First-principles data

1. the reaction H2O* + Cl* → HCl* + OH* on Rh(111) precovered with 6.0 Cl per nm², 1.01 nm² cell: harmonic transition-state theory on optB88-vdW//rev-vdW-DF2 (remark: the same calculation in rev-vdW-DF2 missed its lab check on clean surfaces' barriers; the barrier may be too high, as the path starts above the reactants' lowest state) log10 of the forward rate constant in s⁻¹ at 200 °C, per site at unit coverages -0.8, log10 of the forward rate constant in s⁻¹ at 300 °C, per site at unit coverages 1.7, log10 of the forward rate constant in s⁻¹ at 400 °C, per site at unit coverages 3.4, log10 k<sub>b</sub> (s⁻¹ per site, unit coverages) at 300 °C 11.8
2. fluorinated monoclinic ZrO2(-111), with 18.0 F per nm², etch step *ZrF5 + HF(g) → *ZrF5-F + H (on 1 O) (HF splitting its H-F bond), cell area 1.33 nm²: r2SCAN+rVV10 (remark: a surface atom is also pulled from its site; the surface is metastable, as it has a lower form) Zr–F distance of the newly created bond at the product geometry 1.88 angstrom
3. molybdenum in Im-3m, suspended (110)-oriented film, 1.12 nm in thickness,, 5-atomic-layer slab, ordered N adsorption on the top side at a coverage of 7.1 × 10¹⁴ atoms/cm²: PBEsol on rescaled r2SCAN geometries density of states at the Fermi energy per conductor atom 0.650 states/(eV atom)
4. silicon-I, Rh<sub>i</sub> defect, M<sub>tot</sub> = 2 μ_B at q = +1, M<sub>tot</sub> = 1 μ_B at q = 0: HISS (remark: from an extrapolated curve; such barriers missed their lab check, and real ones can be far lower) hole capture barrier E<sub>b</sub> (classical, CCD, initial charge state q = 0) 0.17 eV
5. gas-phase reaction e + Ir(OH)<sub>3</sub> → OH⁺ + Ir(OH)<sub>2</sub> + 2e: PBE0-D3(BJ)//ωB97X-D3(BJ) (remark: not checked against measurements; a ground state's spin is unsure) thermochemical reaction threshold ΔE(0 K) 16.20 eV
6. Si dangling bond (backed by three N) near the interface of SiO2 on Si3N4 (model 2), 5.4 Å deep in a-Si<sub>3</sub>N<sub>4</sub>, measured from interface 1: TASK (remark: one site in one model; shallow levels aren't counted; the defect moves or rebonds away from this site) thermodynamically stable charge state with E<sub>F</sub> at the valence band maximum of amorphous Si<sub>3</sub>N<sub>4</sub> 1 e, equilibrium defect charge in the n-type limit, E<sub>F</sub> = E<sub>C</sub> of amorphous Si<sub>3</sub>N<sub>4</sub> -1 e
7. gaseous gallium tribromide (GaBr3), Ga atom (bonded to 3 Br), isolated molecule: PBEsol ΔSCF on r2SCAN+rVV10 geometries (remark: its lab check passed, but lacked some of these elements) Ga 2p3/2 CLS (ref. Ga bound to 3 C in GaMe3 gas) 2.44 eV
8. a-InGaZnO (In:Ga:Zn = 10:1:1), In atom (bonded to 5 O; 3.32 Å from the defect) at interstitial H (charge -1; as H on metal; nearest metals In at 1.8 Å, In at 1.8 Å, In at 3.2 Å, In at 3.3 Å and In at 3.5 Å): DFT (r2SCAN) (remark: not checked against measurements; a learned potential made the glass; usually not the lowest form at this charge; includes a lasting rearrangement of the glass; without the cell's charged background, about 0.2 eV higher per unit of positive charge; with the core hole its sign may differ) initial-state indium 1s core-electron binding energy minus its mean value in the film without defects -0.01 eV, initial-state In 1s core-level binding energy shift relative to the same atom in the defect-free structure -0.15 eV